Calculations on Al3BN2As2 [#156] with PBEsol (remark: without LO-TO splitting) yield a top zone-centre optical mode of 863 cm^-1.

With optB86b-vdW, we obtain for HfCu2 [#191] (remark: without LO-TO splitting) a top zone-centre optical mode of 241 cm^-1.

Calculations on CuBOSe [#9] (under 6 GPa) with PBEsol (remark: without LO-TO splitting) yield a top zone-centre optical mode of 1139 cm^-1.

With PBEsol, we obtain for Na3VS2Se2 [#35] (remark: without LO-TO splitting) a top zone-centre optical mode of 482 cm^-1.